First-principles data

a C dangling bond (backed by three Si) near the interface of SiO2 on the polar faces of 4H-SiC (model 3) (0.9 Å into the 4H-SiC from interface 2, the C face, (000-1), of 4H-SiC against SiO2) was studied in DFT-HSE06 (remark: one site in one model; one charge is only metastable; this method failed its lab check), where its Et − Ev (+1/0), 4H-SiC equals -0.08 eV.